| Crystal | Symmetry | Method | Remark | ΔH_mix relative to NaBr (P42/mnm) and NaCl (P42/mnm) [meV atom⁻¹] |
|---|---|---|---|---|
| Na4Br3Cl | Amm2 | r2SCAN meta-GGA | doubtful: the cell and its end members may not have kept one structure | 1.946 |